DFT results

Calculations on Ba2TlSbO6 (R-3) with mTASK yield a computed VBM–CBM gap of 1.22 eV.